rev-vdW-DF2//r2SCAN+rVV10 gives the reaction O-H* + CoCp2 → O-Co(C5H5)* + CpH (CoCp2 = bis(cyclopentadienyl)cobalt) at a full inhibitor layer of (dimethylamino)trimethylsilane (bound by SiMe3(NMe2) + H* → SiC3H9* + C2H7N; 2.8 per nm²) on amorphous SiO2 with 4.1 OH per nm² (1.45 nm² cell) (remark: not checked against measurements; a spectator ligand has slipped on or left its metal; one patch of a glass that a learned potential made; the slab has a lower form) an E(adsorbed products) − E(separated reactants) of 2.57 eV.
optB88-vdW//rev-vdW-DF2 predicts that the reaction HCN* → CN* + H* on Ru(10-15) (remark: not checked against measurements) has a reaction energy E_rxn, non-interacting separate adsorbates of -0.40 eV.
optB88-vdW//rev-vdW-DF2 predicts that the surface reaction RhF4_ads → RhF3_ads + F_ads on RhAl(110), Al/Rh termination (remark: this method puts whole depositions too far uphill) has a reaction energy E_rxn, non-interacting separate adsorbates of 0.63 eV.
optB88-vdW//rev-vdW-DF2 gives the surface reaction C2H5_ads → C2H4_ads + H_ads on CoSi(100), Co/Si termination (remark: not checked against measurements) a reaction energy E_rxn, non-interacting separate adsorbates of 0.10 eV.
r2SCAN+rVV10 predicts that the etch step *Ti + *OH + HBr(g) → *Ti-Br + H2O(g) (HBr turning OH into H2O) on TiN(111), with a full layer of O in the places of the next N, and H on one O in three (surface unit cell of 0.93 nm²) (remark: not checked against measurements) has an energy of reaction between the separated reactants and the separated products of 0.11 eV.
HSE06-D3(BJ)//r2SCAN+rVV10 predicts that the reaction MoF6 → MoF5* + F* at a full inhibitor layer of bis(dimethylamino)dimethylsilane (bound by SiMe2(NMe2)2 + H* → SiC4H12N* + C2H7N; 1.8 per nm²) on a-Al2O3 with an OH site density of 7.2 sites/nm² (1.11 nm² surface unit cell) (remark: not checked against measurements; in the adsorbed product the ligand only bridges to the surface; one patch of a glass that a learned potential made; other bonds change too; the slab has a lower form) has an E(adsorbed products) − E(separated reactants) of -2.34 eV.
RPBE//r2SCAN+rVV10 predicts that the reaction GeH3* + H* → GeH2* + H2(g) (elimination from an adsorbed fragment; the group's H leaves with the other site's H) at two neighbouring atoms of a step's edge (Si-GeH3 and Si-H) on otherwise H-terminated Si(001)-(2×1) with nonrebonded SB steps (surface cell area 4.73 nm²) (remark: not checked against measurements; other bonds change too; the path's product lies well above the lowest) has a reaction energy including product desorption of 1.92 eV, an energy change of reaction up to the adsorbed products of 1.94 eV and an E_des of the gaseous product of -0.02 eV.
RPBE//rev-vdW-DF2 gives the reaction SiN(CH3)2* + H* → HN(CH3)2* + Si* on Si/Ti-terminated C54-TiSi2(131) (axes a < b < c) (remark: not checked against measurements) a reaction energy E_rxn, non-interacting separate adsorbates of -0.39 eV.
rev-vdW-DF2 gives CH3CCH* → CH3CC* + H* on the Sc/Si-terminated ScSi(010) surface (lattice constants c < a < b) (remark: not checked against measurements) a reaction energy E_rxn, non-interacting separate adsorbates of 0.07 eV.
rev-vdW-DF2//r2SCAN+rVV10 predicts that the etch step HBr(g) → Br (on 1 Ti) + H (on 1 O) (HBr splitting its H-Br bond, starting over Ti and O) on unmodified anatase TiO2(001) (surface unit cell of 1.28 nm²) (remark: not checked against measurements) has an energy of the product relative to the separated reactants of -2.02 eV.
rev-vdW-DF2 gives the reaction Ru(Me-amd)* → Ru* + Me-amd* on Al-terminated RuAl(100) (Me-amd: N,N'-dimethylacetamidinate) (remark: this method puts whole depositions too far uphill) a reaction energy E_rxn, non-interacting separate adsorbates of -0.82 eV.
optB88-vdW//rev-vdW-DF2 gives the reaction Ir(CH3CH(CH2)CH3)F5* → Ir(CH3C(CH2)CH3)F5* + H* on Al/Ir-terminated IrAl(110) (remark: this method puts whole depositions too far uphill; a bond is so stretched that an adsorbate may be little more than its pieces) a reaction energy E_rxn, non-interacting separate adsorbates of -0.11 eV.
rev-vdW-DF2 gives the reaction CHNH2* → NH2* + CH* on Al-terminated Al3Ta(110) (remark: not checked against measurements) a reaction energy E_rxn, non-interacting separate adsorbates of -1.07 eV.
rev-vdW-DF2 gives the elementary step CH2CHC(O)CHCC* + O* → CHCHC(O)CHCC* + OH* on Rh(211) (remark: not checked against measurements) a reaction energy E_rxn, non-interacting separate adsorbates of -0.01 eV.
rev-vdW-DF2//r2SCAN+rVV10 gives the reaction BuSH → SBu* + H* (by S-H scission; BuSH = butanethiol) on H/Co(0001) (θ = 1 ML, fcc hollows) (0.84 nm² surface unit cell) (remark: not checked against measurements) an E(adsorbed products) − E(separated reactants) of 0.30 eV.
r2SCAN+rVV10//rev-vdW-DF2 gives CH3NCH(ads) → CH2NCH(ads) + H(ads) on Si-terminated NiSi2(111) (remark: not checked against measurements; the surface itself rearranges) a reaction energy E_rxn, non-interacting separate adsorbates of 0.25 eV.
r2SCAN+rVV10 predicts that the reaction Hf(NMe2)4 → HfC8H24N4(H)* (in which the surface's O-H bond parts, with what it took from the surface in brackets; Hf(NMe2)4 = tetrakis(dimethylamido)hafnium) at a full inhibitor layer of hexanethiol (bound by HexSH + OH* → C6H13S* + H2O; 4.2 per nm²) on amorphous HfO2 with 6.7 OH per nm² (1.19 nm² cell) (remark: not checked against measurements; one patch of a glass that a learned potential made; other bonds change too) has an E(adsorbed products) − E(separated reactants) of -0.45 eV.
rev-vdW-DF2 on r2SCAN+rVV10 geometries gives the reaction Si-O + NH3 → Si-NH2 + H-O of one molecule with one Si-O bond in phosphosilicate glass with one P to eight Si (modelled as Si32P4O74) (lowest found in a search over such bonds) (remark: the same calculation in r2SCAN+rVV10 missed its lab check on reaction energies; the glass is a bond-switching model) an E(product) − E(empty glass) − E(free molecule) of -0.30 eV.
rev-vdW-DF2 gives the reaction Mo((CH3)3CN)* → Mo(CH3C(CH2)(CH3)N)* + H* on Si-terminated Mo3Si(110) (remark: this method puts whole depositions too far uphill) a reaction energy E_rxn, non-interacting separate adsorbates of 0.54 eV.
optB88-vdW//rev-vdW-DF2 gives HCOOH(ads) → HCO(ads) + OH(ads) on Mo(110) (remark: not checked against measurements) a reaction energy E_rxn, non-interacting separate adsorbates of -1.49 eV.
rev-vdW-DF2 on r2SCAN+rVV10 geometries predicts that the reaction Si-H + H2 → Si-H + H2 of one molecule with one Si-H bond in amorphous SiC:H with a hydrogen content of 42 at.% (simulation cell Si40C44H60) (r(Si–H) = 1.5 Å, one bond selected for low E_product, attacked Si CN = 1 (H) + 3 (C), leaving H CN = 1 (Si)) (remark: the same calculation in r2SCAN+rVV10 missed its lab check on reaction energies; the glass is a bond-switching model; an exchange, so it measures only a rearrangement of the glass) has an E(reacted glass) + E(gas-phase by-product) − E(pristine glass) − E(gas-phase reactant) of 0.00 eV.
r2SCAN+rVV10//rev-vdW-DF2 gives the NiSi(111) surface reaction SiH3N(C(CH3)(NCH(CH3)2))(CH(CH3)2) → SiH2N(C(CH3)(NCH(CH3)2))(CH(CH3)2) + H (Ni/Si termination, all species adsorbed) (remark: not checked against measurements) a reaction energy E_rxn, non-interacting separate adsorbates of -1.60 eV.
r2SCAN+rVV10//rev-vdW-DF2 gives the reaction Ta((CH3)3CN)(N(CH3)2)3* → Ta((CH3)3CN)(N(CH3)2)2* + N(CH3)2* on Si-terminated TaSi2(10-12) (remark: this method puts whole depositions too far uphill) a reaction energy E_rxn, non-interacting separate adsorbates of -1.75 eV.
rev-vdW-DF2 on r2SCAN+rVV10 geometries gives the reaction Si-OH + H2O → Si-OH + H2O of one molecule with one Si-OH bond in a-SiO2 with OH:Si = 1:6 (Si36O75H6 cell) (at one 1.61 Å bond selected for a low transition-state energy, attacked Si coordinated by 4 O, leaving O by 1 H and 1 Si, Si–O–H angle 120°) (remark: the same calculation in r2SCAN+rVV10 missed its lab check on reaction energies; the glass is a bond-switching model; an exchange, so it measures only a rearrangement of the glass) an E(reacted glass) + E(gas-phase by-product) − E(pristine glass) − E(gas-phase reactant) of 0.00 eV.